Simulation summary

formula & system & method & remark & result \\
\hline
hydroxylated anatase TiO2(001), with 4.7 terminal OH per nm² & reaction O-H* + MgCp2 → O-Mg(C5H5)* + CpH (first ligand exchange), 1.28 nm² cell & HSE06-D3(BJ)//r2SCAN+rVV10 & r2SCAN+rVV10 missed its lab check on barriers; a structure isn't fully relaxed; charge probably enters the slab's conduction band, so it's sensitive to the k-mesh and method & Ea (relative to the adsorbed state) 0.45 eV \\
(100) surface of Si0.5Ge0.5 whose dimers each carry OH on silicon and H on germanium, on alternate sides of the row & etch step (*Ge)2(*GeH)Si(OH) + HF(g) + H2O(g) → (*Ge)2SiF(OH) + *GeH2 + H2O(g) (HF breaking the Si-Ge dimer bond, with H2O as the proton's relay), Si site with initial bond lengths Si-O 1.66 Å and Si-Ge 2.39, 2.39, 2.46 Å, breaking the 2.46 Å bond, 1.22 nm² cell & rev-vdW-DF2//r2SCAN+rVV10 & r2SCAN+rVV10 missed its lab check on barriers; one random arrangement of the alloy & forward barrier from the adsorbed state 0.80 eV; barrier height relative to the separated reactants -0.41 eV; back-reaction barrier from an intermediate 1.41 eV; overall activation energy (maximum energy rise from any state to any later state, desorption included) 0.80 eV \\
amorphous Ta2O5 with 4.7 OH per nm² & reaction O-Hf(NMe2)3* + H2O → O-Hf(NMe2)2(OH)* + HNMe2 (co-reactant's ligand exchange; following O-H* + Hf(NMe2)4 → O-Hf(NMe2)3* + HNMe2; the grafted Hf is bonded to one O and one OH of the surface), 1.27 nm² cell & rev-vdW-DF2//r2SCAN+rVV10 & r2SCAN+rVV10 missed its lab check on barriers; a barrierless path may exist; a lower path may exist; one patch of a glass that a learned potential made; the starting surface has a lower form & Ea (relative to the adsorbed state) 0.00 eV; transition state energy with respect to the isolated reactants -0.67 eV \\
β-Si3N4(0001) surface with 6.0 NH2/nm² and 6.0 NH/nm² & reaction N-Zr(NMe2)3* + N2H4 → N-Zr(NMe2)2(NHNH2)* + HNMe2 (co-reactant's ligand exchange; following N-H* + Zr(NMe2)4 → N-Zr(NMe2)3* + HNMe2; the grafted Zr is bonded to one NH and one NH2 of the surface), periodic cell with a 1.50 nm² cross section & rev-vdW-DF2//r2SCAN+rVV10 & r2SCAN+rVV10 missed its lab check on barriers & forward barrier from the adsorbed state 1.00 eV; ETS relative to the separated reactants 0.18 eV; back-reaction barrier from the surface-bound products 0.39 eV \\
GaAs(110) surface without adsorbates & reaction AsH3(g) → AsH2* + H* (dissociative adsorption; AsH2 goes to the Ga atom and H to the As atom) at two top atoms that face each other across a trough (bare Ga and bare As), 1.35 nm² slab cell & r2SCAN+rVV10 & this method missed its lab check on barriers & Ea (relative to the adsorbed state) 0.44 eV; transition state energy with respect to the isolated reactants -0.22 eV; backward reaction barrier 0.23 eV \\
a-SiO2 with a free-OH surface coverage of 1.4 groups/nm² & etch step (*O)2SiF2 + HF(g) → (*O)SiF3 + *OH (HF breaking the Si-O back bond, with a neighbouring group of the surface as the proton's relay; once the site has reacted with 1 HF), cleavage of the 1.61 Å bond of the Si initially coordinated by F at 1.58 and 1.58 Å and O at 1.59 and 1.61 Å, cell area 1.45 nm² & HSE06-D3(BJ)//r2SCAN+rVV10 & r2SCAN+rVV10 missed its lab check on barriers; a higher saddle may lie on the way; one patch of a glass that a learned potential made; one site of one small amorphous model; other bonds change too; the surface is metastable, as it has a lower form & forward barrier from the adsorbed state 1.30 eV; barrier height relative to the separated reactants 0.86 eV; ΔE‡_rev 1.69 eV; Ea,overall (largest value of later-state energy minus earlier-state energy) 1.30 eV \\
Si(100)-(2×1), with one F on each dimer atom & etch step (*Si)2(*SiF)SiF + HF(g) → (*Si)2SiF2 + *SiHF (HF breaking the Si-Si dimer bond), 1.18 nm² cell & ωB97M-V//r2SCAN+rVV10 with a CCSD(T) cluster correction & r2SCAN+rVV10 missed its lab check on barriers & activation energy Ea, referenced to the adsorbed state 1.82 eV \\
clean (110) surface of InAs & reaction H2 → H* + H* (dissociative adsorption), 1.57 nm² slab cell & rev-vdW-DF2//r2SCAN+rVV10 & r2SCAN+rVV10 missed its lab check on barriers & Ea (relative to the adsorbed state) 1.50 eV; transition state energy with respect to the isolated reactants 1.45 eV; backward reaction barrier 0.91 eV; overall kinetic barrier (largest cumulative energy climb between any state and a later one) 1.50 eV \\
slab of GaN(0001) passivated with OH on ¾ of its uppermost Ga atoms and H2O on the remaining ¼ & etch step *Ga + *OH + HF(g) + NH3(g) → *Ga-F + H2O(g) + NH3(g) (HF turning OH into H2O, with NH3 as the proton's relay), lateral cell area of 1.05 nm² & r2SCAN+rVV10 & not checked against measurements; a barrierless path may exist; a higher saddle may lie on the way; the polar slab has an unscreened field; the saddle covers only a later part of the step; the saddle may be that of another motion; the surface is metastable, as it has a lower form & Ea from an intermediate 0.37 eV; TS energy relative to separated reactants -1.23 eV; overall energy barrier, desorption included (largest energy rise from any state to any later state) 1.44 eV \\
hydroxylated α-Al2O3(0001) (15.3 bridging OH nm⁻²) & reaction O-H* + O-Ta(NMe2)4* → (O)2Ta(NMe2)3* + HNMe2 (later ligand exchange; following O-H* + Ta(NMe2)5 → O-Ta(NMe2)4* + HNMe2; the grafted Ta is bonded to one O of the surface), periodic cell with a 1.37 nm² cross section & rev-vdW-DF2//r2SCAN+rVV10 & r2SCAN+rVV10 missed its lab check on barriers; a lower path may exist & activation energy Ea 0.58 eV; back-reaction barrier from the surface-bound products 1.31 eV \\
2×1-reconstructed Ge(100) with OH and H sharing each dimer and no alternation of the OH side along the row & reaction O-H* + SiH(NMe2)3 → O-SiH(NMe2)2* + HNMe2 (first ligand exchange), 1.28 nm² slab cell & HSE06-D3(BJ)//r2SCAN+rVV10 & r2SCAN+rVV10 missed its lab check on barriers & Ea (relative to the adsorbed state) 0.71 eV; transition state energy with respect to the isolated reactants -0.16 eV; reverse barrier height with respect to the products in their adsorbed state 1.05 eV; overall activation energy, largest rise from any state to a later one, with desorption included 0.71 eV \\
beta-ZrF4 (100) & ligand transfer F* + Ga(CH3)3 → CH3* + GaF(CH3)2, which hands CH3 to a top Zr atom (originally bonded to 6 F), lateral cell area of 1.54 nm² & RPBE//r2SCAN+rVV10 & r2SCAN+rVV10 missed its lab check on barriers; a higher saddle may lie on the way; a lower path may exist & activation energy Ea, referenced to the adsorbed state 0.14 eV; TS energy relative to separated reactants 0.53 eV; energy barrier of the back reaction from the adsorbed products 0.10 eV \\